Computed values

a mean-field microkinetic model on optB88-vdW//rev-vdW-DF2 (worse than guessing on published processes) predicts that Ir thermal ALD process IrCl(CO)$_3$/1,3-cyclohexadiene on Ir(111) (doses: 10 Pa for 2 s then 100 Pa for 10 s, with 5 s purges, chd: 1,3-cyclohexadiene) (remark: this model missed its lab check; the model has no sink for the precursor's carbon, so any that stays limits growth; self-limited growth, with solid C favoured; may be a numerical spike) has a net Ir growth per cycle (100 °C) of 0.55 atoms/nm².